Calculated properties

We ran HSE06 ΔSCF on r2SCAN+rVV10 geometries on an N atom (bonded to 2 C and Si, and to Hf of the surface) of intact adsorbed SiMe3(NMe2) on clean monoclinic HfO2(001) surface (0.95 nm⁻² coverage) (remark: not checked against measurements; the surface is metastable, as it has a lower form; a bond of the surface opens) and found that its N 1s core-level shift (CLS) from the N site with 2 C and one Si as nearest neighbors in an isolated DMATMS molecule is 1.37 eV.

We ran PBEsol ΔSCF on r2SCAN+rVV10 geometries on an N atom (in C4H12N2Si; bonded to 2 C and Si; N-C 1.45 Å, N-Si 1.71 Å) of the adsorbed product of the step N-SiH(NMe2)2* + H → N-SiH(NMe2)(NMeCH2)* + H2 (earlier: SiH(NMe2)3 binds at N-H and loses NMe2 as HNMe2) on NH2- and NH-covered beta-phase Si3N4(0001) (6.0 and 6.0 per nm², respectively) (0.67 nm⁻² coverage) (remark: not checked against measurements; the product may have lower forms) and found that its ΔEB(N 1s) relative to gas-phase 3DMAS (N bound to 2 C and Si) is -1.09 eV.